First-principles data

An isolated sheet of BiSbS3 was studied in DFT (r2SCAN) (remark: doubtful), where its hole eff. mass (directional harmonic avg.) equals 1.264 m₀.